When gaseous SnEt2Cl (name: chlorodiethyltin) is calculated with CCSD(T)//ωB97X-D3(BJ) (remark: not checked against measurements), the VIE is 7.66 eV, the adiabatic ionization energy is 6.77 eV, the EA_v is 1.70 eV, the adiabatic electron affinity Eea is 2.35 eV and the vertical detachment energy of the anion is 2.75 eV.
When gaseous CrO2(OH)(OiPr) (name: hydroxo(isopropoxo)dioxochromium) is calculated with r2SCAN-D4//ωB97X-D3(BJ) (remark: not checked against measurements; the double hybrid and the other functionals disagree), the VIE is 10.28 eV, the EA_v is 1.26 eV, the adiabatic electron affinity Eea is 2.26 eV and the vertical detachment energy of the anion is 3.07 eV.